Simulation summary

formula & space group & case & theory & distance from the Gd atom to its nearest neighbour, O (charge 0) [Å] & displacement of the Gd atom from the lattice site (charge 0) [Å] \\
\hline
rhombohedral LaAlO3 & R-3c & Gd on La's site & r2SCAN & 2.39 & 0.04 \\